Task: estimate the OFR2 result for Hf4NbC4 (I4/m) (-1% biaxial strain in the (001) plane).
Answer: D(E) averaged from about 0.2 eV below to about 0.2 eV above E_F 0.456 states/eV per atom

Q: What does SCAN give for PbGe3 (P-4m2) (on the lattice of SnGe3)?
A: The D(E) averaged from about 0.2 eV below to about 0.2 eV above E_F is 0.079 states/eV per atom.

Q: What does DFT (PBEsol) give for La4Au3Pb (Pmm2) (on the lattice of La4Au3Ge)?
A: The D(E) averaged from about 0.2 eV below to about 0.2 eV above E_F is 0.944 states/eV per atom, the polycrystalline shear modulus in the Voigt-Reuss-Hill approximation is 11.65 GPa, the Young's modulus E in the Hill approximation is 33.42 GPa, the Poisson's ratio from the Hill-averaged bulk and shear moduli is 0.435, the aggregate compressional wave velocity V_P is 3.088 km s⁻¹ and the polycrystalline shear wave velocity is 1.050 km s⁻¹.

Task: estimate the HISS result for GdCoPb5 (P4/mmm) (+2% biaxial strain in the (001) plane, other dimensions held).
Answer: D(E) averaged from about 0.2 eV below to about 0.2 eV above E_F 0.408 states/eV per atom and maximum local spin moment 7.209 μ_B

Task: estimate the WC result for PtZn7Cd (Fmm2).
Answer: D(E) averaged from about 0.2 eV below to about 0.2 eV above E_F 0.234 states/eV per atom

Q: What does DFT (PBEsol) give for CaRuC (P4/nmm)?
A: The D(E) averaged from about 0.2 eV below to about 0.2 eV above E_F is 0.456 states/eV per atom.

Q: What does DFT (PBEsol) give for Sc4PtCdAlGa (R3m)?
A: The D(E) averaged from about 0.2 eV below to about 0.2 eV above E_F is 0.560 states/eV per atom.

Task: estimate the rev-vdW-DF2 result for TiNi2Si6 (P-3m1) (-3% biaxial strain in the (0001) plane).
Answer: D(E) averaged from about 0.2 eV below to about 0.2 eV above E_F 0.385 states/eV per atom